DFT results

Cu2CdSnTeS3 in Cm
functional: PET-OMAD-S (machine-learned potential)
energy of mixing ΔE_mix (reference states: Cu2CdSnTe4 and Cu2CdSnS4, both in space group I-42m): 19.44 meV atom⁻¹